Computed values

Compound & Symmetry & Case & Method & Remark & Specific surface energy [J m⁻²] \\
\hline
B19 VPt & Pmma & (001) surface, 4.7 Å film & HSE06 & doubtful: it includes the strain energy of another functional's geometry & 2.17 \\
As$_3$In$_5$PSb(100) surface & Imm2 & 8.7 Å film & TM & doubtful: it includes the strain energy of another functional's geometry & 0.54 \\
AlRhRuTi(110) surface & F$\bar{4}$3m & 6.4 Å film & WC & doubtful: it includes the strain energy of another functional's geometry & 2.57 \\
AuBa$_2$IO$_2$(11$\bar{2}$0) surface & R$\bar{3}$m & 4.3 Å film & BEEF-vdW & - & 0.39 \\